formula & case & functional & remark & result \\
\hline
a-Si$_3$N$_4$ with 4.3 NH$_2$/nm² and 4.3 NH/nm² & tricarbonyl(trimethylenemethane)ruthenium adsorbed on a full inhibitor layer of HCOOH (bound by HCOOH + NH2* → CHO2* + NH3; 4.3 per nm²), less one molecule per cell,, cell footprint 1.16 nm² & transition-state theory on rev-vdW-DF2//r²SCAN+rVV10 & not checked against measurements; one patch of a glass that a learned potential made; the slab has a lower form; with estimated vibrations & log10 of the molecular desorption rate constant in s⁻¹ at 150 °C 12.5 \\
amorphous HfO2 with 6.7 OH per nm² & (cyclopentadienyl)tris(dimethylamido)hafnium adsorbed on a full inhibitor layer of isopropanol (bound by iPrOH + OH* → C3H7O* + H2O; 5.0 per nm²), less one molecule per cell,, 1.19 nm² cell & transition-state theory on HSE06-D3(BJ)//r²SCAN+rVV10 & not checked against measurements; one patch of a glass that a learned potential made; with estimated vibrations & log10 of the molecular desorption rate constant in s⁻¹ at 150 °C 11.5; log10 of the molecular desorption rate constant in s⁻¹ at 250 °C 12.9 \\
Si(110), with one H on each top Si atom & AsH3 adsorbed, 1.25 nm² cell & transition-state theory on optB88-vdW//r²SCAN+rVV10 & not checked against measurements & log10 of the molecular desorption rate constant in s⁻¹ at 150 °C 12.7; log10 of the molecular desorption rate constant in s⁻¹ at 250 °C 12.9; log10 of the molecular desorption rate constant in s⁻¹ at 350 °C 13.1; log10 of the molecular desorption rate constant in s⁻¹ at 450 °C 13.1 \\
clean Mo(110) & H2 adsorbed on a full inhibitor layer of 1,3-dimethylimidazol-2-ylidene (bound by IMe → C5H7N2* + ½ H2; 2.6 per nm²), cell footprint 1.54 nm² & transition-state theory on rev-vdW-DF2//r²SCAN+rVV10 & r2SCAN+rVV10 missed its lab check on layers' densities and losses & log10 of the molecular desorption rate constant in s⁻¹ at 150 °C 12.7; log10 of the molecular desorption rate constant in s⁻¹ at 250 °C 12.8; log10 of the molecular desorption rate constant in s⁻¹ at 350 °C 12.8; log10 of the molecular desorption rate constant in s⁻¹ at 450 °C 12.7 \\
clean Cu(111) & HfCl4 adsorbed on a full inhibitor layer of hexafluoroacetylacetone (enol) (bound by Hhfac → C5HO2F6* + ½ H2; 2.7 per nm²), cell footprint 1.48 nm² & transition-state theory on optB88-vdW//r²SCAN+rVV10 & not checked against measurements; with estimated vibrations & log10 of the molecular desorption rate constant in s⁻¹ at 150 °C 11.7; log10 of the molecular desorption rate constant in s⁻¹ at 250 °C 12.6 \\
bare TiN(100) & bis(ethylcyclopentadienyl)ruthenium adsorbed on a full inhibitor layer of acetic acid (bound by AcOH → C2H3O2* + ½ H2; 5.6 per nm²), 1.78 nm² cell & transition-state theory on r²SCAN+rVV10 & not checked against measurements; with estimated vibrations & log10 of the molecular desorption rate constant in s⁻¹ at 150 °C 12.2 \\
methylated a-SiO$_2$ representing SiOCH, with surface densities of 2.8 nm⁻² for Si-CH$_3$ and 1.4 nm⁻² for OH & H2 adsorbed on a full inhibitor layer of hexamethyldisilazane (bound by SiMe3(NHSiMe3) + H* → SiC3H9* + SiC3H11N; 0.7 per nm²), cell footprint 1.45 nm² & transition-state theory on rev-vdW-DF2//r²SCAN+rVV10 & r2SCAN+rVV10 missed its lab check on layers' densities and losses; one patch of a glass that a learned potential made; the slab may have a lower form & log10 of the molecular desorption rate constant in s⁻¹ at 250 °C 13.0; log10 of the molecular desorption rate constant in s⁻¹ at 350 °C 13.0; log10 of the molecular desorption rate constant in s⁻¹ at 450 °C 12.9 \\
bare Ru(0001) & tricarbonyl(1,3-cyclohexadiene)ruthenium adsorbed on a full inhibitor layer of butylphosphonic acid (bound by BuPO3H2 → PC4H10O3* + ½ H2; 5.7 per nm²), 1.57 nm² cell & transition-state theory on optB88-vdW//r²SCAN+rVV10 & not checked against measurements; the reference layer relaxed to a lower form; with estimated vibrations & log10 of the molecular desorption rate constant in s⁻¹ at 150 °C 10.4; log10 of the molecular desorption rate constant in s⁻¹ at 250 °C 11.9; log10 of the molecular desorption rate constant in s⁻¹ at 350 °C 12.9 \\
clean W(110) & bis(cyclopentadienyl)dimethylhafnium adsorbed on a full inhibitor layer of butylphosphonic acid (bound by BuPO3H2 → PC4H10O3* + ½ H2; 5.4 per nm²), less one molecule per cell,, cell footprint 1.48 nm² & transition-state theory on optB88-vdW//r²SCAN+rVV10 & not checked against measurements; its electronic state is in doubt; the reference layer relaxed to a lower form; with estimated vibrations & log10 of the molecular desorption rate constant in s⁻¹ at 150 °C 11.1; log10 of the molecular desorption rate constant in s⁻¹ at 250 °C 12.4 \\
a-Al$_2$O$_3$ slab with 7.2 surface OH per nm² & tricarbonyl(trimethylenemethane)ruthenium adsorbed on a full inhibitor layer of aniline (bound by aniline + OH* → C6H6N* + H2O; 4.5 per nm²), less one molecule per cell,, cell footprint 1.11 nm² & transition-state theory on optB88-vdW//r²SCAN+rVV10 & not checked against measurements; one patch of a glass that a learned potential made; the slab has a lower form; with estimated vibrations & log10 of the molecular desorption rate constant in s⁻¹ at 150 °C 10.8; log10 of the molecular desorption rate constant in s⁻¹ at 250 °C 12.2; log10 of the molecular desorption rate constant in s⁻¹ at 350 °C 13.0 \\
amorphous Ta2O5 with 4.7 OH per nm² & HfCl4 adsorbed on a full inhibitor layer of ethanol (bound by EtOH + OH* → C2H5O* + H2O; 4.7 per nm²), 1.27 nm² cell & transition-state theory on ωB97M-V//r²SCAN+rVV10 & not checked against measurements; one patch of a glass that a learned potential made; the slab has a lower form; with estimated vibrations & log10 of the molecular desorption rate constant in s⁻¹ at 150 °C 11.9; log10 of the molecular desorption rate constant in s⁻¹ at 250 °C 12.8 \\
Cu$_2$O(100) slab with 5.6 bridge-bonded OH per nm² (native Cu oxide model) & HfCl4 adsorbed on a full inhibitor layer of 3-hexyne (bound by hexyne + H* → C6H11*; 2.8 per nm²), cell footprint 1.43 nm² & transition-state theory on r²SCAN+rVV10 & not checked against measurements; it binds more strongly between the inhibitors; with estimated vibrations & log10 of the molecular desorption rate constant in s⁻¹ at 150 °C 0.0 \\